Relaxed structures from a DFT study of these cases:
- Pd in place of one Rh atom in the top plane of the Rh(110) surface
- Pd in place of one Rh atom 1.2 Å below the Rh(110) surface
- Pd in place of one Rh atom 4.0 Å below the Rh(110) surface
- Pd in place of one Rh atom 5.2 Å below the Rh(110) surface

They can include metastable forms, forms that only their symmetry keeps from distorting, and reference structures, such as a clean host or a free molecule. Many lattices were held, and may come from another functional. Learned potentials proposed many of the starting structures, and made any amorphous part.

A slab (1 Pd and 47 Rh atoms), relaxed in rev-vdW-DF2 with the first 12 atoms held:
48
Lattice="8.0755 0 0 -2.6918 7.6136 0 0 0 22.9" pbc="T T F"
Rh 5.832 0.634 5.5
Rh 1.346 1.903 5.5
Rh 4.935 3.172 5.5
Rh 0.449 4.441 5.5
Rh 4.038 5.71 5.5
Rh -0.449 6.979 5.5
Rh 0 0 6.846
Rh 3.589 1.269 6.846
Rh -0.897 2.538 6.846
Rh 2.692 3.807 6.846
Rh -1.794 5.076 6.846
Rh 1.794 6.345 6.846
Rh 5.832 0.634 8.137
Rh 1.346 1.903 8.137
Rh 4.935 3.171 8.137
Rh 0.45 4.44 8.137
Rh 4.037 5.71 8.137
Rh -0.448 6.98 8.138
Rh 0.001 0 9.534
Rh 3.589 1.269 9.532
Rh -0.898 2.537 9.534
Rh 2.695 3.808 9.534
Rh -1.794 5.076 9.54
Rh 1.792 6.343 9.534
Rh 5.833 0.634 10.811
Rh 1.346 1.903 10.811
Rh 4.931 3.171 10.816
Rh 0.446 4.439 10.811
Rh 4.04 5.712 10.811
Rh -0.445 6.98 10.816
Rh 3.589 1.269 12.175
Rh -0.899 2.542 12.175
Rh 2.688 3.806 12.173
Rh -1.794 5.076 12.186
Rh 1.798 6.345 12.173
Rh -2.69 7.609 12.175
Rh 4.926 3.165 13.547
Rh 0.458 4.441 13.542
Rh 4.028 5.71 13.542
Rh -0.439 6.986 13.547
Rh 5.825 0.631 13.563
Rh 1.353 1.906 13.563
Rh -0.009 0.031 14.756
Rh 3.59 1.268 14.773
Rh 7.188 2.506 14.756
Rh 2.7 3.808 14.764
Rh 1.787 6.342 14.763
Pd -1.794 5.076 14.878

A slab (1 Pd and 47 Rh atoms), relaxed in rev-vdW-DF2 with the first 12 atoms held:
48
Lattice="8.0755 0 0 -2.6918 7.6136 0 0 0 22.9" pbc="T T F"
Rh 5.832 0.634 5.5
Rh 1.346 1.903 5.5
Rh 4.935 3.172 5.5
Rh 0.449 4.441 5.5
Rh 4.038 5.71 5.5
Rh -0.449 6.979 5.5
Rh 0 0 6.846
Rh 3.589 1.269 6.846
Rh -0.897 2.538 6.846
Rh 2.692 3.807 6.846
Rh -1.794 5.076 6.846
Rh 1.794 6.345 6.846
Rh 5.832 0.634 8.138
Rh 1.346 1.903 8.136
Rh 4.935 3.172 8.13
Rh 0.449 4.442 8.136
Rh 4.038 5.711 8.138
Rh -0.449 6.979 8.136
Rh 3.585 1.267 9.538
Rh -0.897 2.538 9.534
Rh 2.692 3.806 9.534
Rh -1.79 5.077 9.538
Rh 1.796 6.346 9.537
Rh 5.382 7.612 9.537
Rh 5.832 0.639 10.818
Rh 1.343 1.903 10.812
Rh 4.935 3.172 10.8
Rh 0.452 4.442 10.812
Rh 4.039 5.706 10.818
Rh -0.449 6.979 10.816
Rh 3.587 1.26 12.176
Rh -0.89 2.532 12.174
Rh 2.685 3.812 12.174
Rh -1.792 5.085 12.176
Rh 1.798 6.346 12.179
Rh 5.38 7.612 12.179
Rh 1.356 1.907 13.549
Rh 0.438 4.437 13.549
Rh 5.838 0.621 13.583
Pd 4.935 3.172 13.593
Rh 4.032 5.724 13.583
Rh -0.449 6.979 13.557
Rh 0.01 0.003 14.77
Rh 3.56 1.236 14.776
Rh -0.85 2.532 14.776
Rh 2.645 3.813 14.776
Rh -1.766 5.109 14.776
Rh 1.784 6.341 14.77

A slab (1 Pd and 47 Rh atoms), relaxed in rev-vdW-DF2 with the first 12 atoms held:
48
Lattice="8.0755 0 0 -2.6918 7.6136 0 0 0 22.9" pbc="T T F"
Rh 5.832 0.634 5.5
Rh 1.346 1.903 5.5
Rh 4.935 3.172 5.5
Rh 0.449 4.441 5.5
Rh 4.038 5.71 5.5
Rh -0.449 6.979 5.5
Rh 0 0 6.846
Rh 3.589 1.269 6.846
Rh -0.897 2.538 6.846
Rh 2.692 3.807 6.846
Rh -1.794 5.076 6.846
Rh 1.794 6.345 6.846
Rh 5.832 0.636 8.141
Rh 1.347 1.905 8.138
Rh 4.935 3.172 8.113
Rh 0.448 4.439 8.138
Rh 4.039 5.708 8.141
Rh -0.448 6.979 8.139
Rh 0.001 0.001 9.538
Rh 3.584 1.258 9.529
Rh -0.885 2.534 9.531
Rh 2.68 3.81 9.531
Rh -1.789 5.086 9.529
Rh 1.794 6.343 9.538
Rh 5.838 0.619 10.817
Rh 1.353 1.904 10.816
Pd 4.935 3.172 10.838
Rh 0.442 4.44 10.816
Rh 4.033 5.726 10.817
Rh -0.448 6.979 10.819
Rh 0.002 0.001 12.182
Rh 3.579 1.256 12.193
Rh -0.878 2.534 12.19
Rh 2.672 3.81 12.19
Rh -1.784 5.088 12.193
Rh 1.793 6.343 12.182
Rh 5.83 0.637 13.564
Rh 1.346 1.903 13.57
Rh 4.935 3.172 13.608
Rh 0.449 4.441 13.571
Rh 4.04 5.707 13.564
Rh -0.449 6.979 13.564
Rh 3.585 1.263 14.78
Rh -0.895 2.533 14.777
Rh 2.691 3.81 14.776
Rh -1.789 5.08 14.78
Rh 1.798 6.344 14.773
Rh 5.381 7.612 14.773

A slab (1 Pd and 47 Rh atoms), relaxed in rev-vdW-DF2 with the first 12 atoms held:
48
Lattice="8.0755 0 0 -2.6918 7.6136 0 0 0 22.9" pbc="T T F"
Rh 5.832 0.634 5.5
Rh 1.346 1.903 5.5
Rh 4.935 3.172 5.5
Rh 0.449 4.441 5.5
Rh 4.038 5.71 5.5
Rh -0.449 6.979 5.5
Rh 0 0 6.846
Rh 3.589 1.269 6.846
Rh -0.897 2.538 6.846
Rh 2.692 3.807 6.846
Rh -1.794 5.076 6.846
Rh 1.794 6.345 6.846
Rh 5.833 0.635 8.14
Rh 1.338 1.891 8.132
Rh 4.951 3.168 8.133
Rh 0.433 4.445 8.133
Rh 4.046 5.722 8.132
Rh -0.449 6.978 8.14
Rh 0 0 9.54
Rh 3.594 1.253 9.542
Rh -0.891 2.538 9.543
Pd 2.692 3.807 9.535
Rh 6.275 5.074 9.543
Rh 1.79 6.36 9.542
Rh 5.833 0.636 10.821
Rh 1.34 1.891 10.831
Rh 4.949 3.167 10.832
Rh 0.435 4.446 10.832
Rh 4.045 5.722 10.831
Rh -0.449 6.977 10.821
Rh 0 -0.001 12.185
Rh 3.589 1.271 12.183
Rh -0.896 2.539 12.188
Rh 2.692 3.806 12.21
Rh 6.28 5.073 12.187
Rh 1.795 6.342 12.183
Rh 5.833 0.634 13.576
Rh 1.341 1.9 13.566
Rh 4.936 3.171 13.578
Rh 0.448 4.441 13.578
Rh 4.043 5.712 13.567
Rh -0.449 6.979 13.576
Rh 3.59 1.265 14.774
Rh -0.897 2.537 14.779
Rh 2.692 3.806 14.777
Rh -1.793 5.074 14.779
Rh 1.795 6.346 14.774
Rh -2.691 7.613 14.777
